Task: estimate the PET-OMAD-S (machine-learned potential) result for monoclinic Sr2BaPbTe4 [P2/m] (remark: without LO-TO splitting).
Answer: highest phonon wavenumber at q = 0 (without LO–TO splitting) 134 cm-1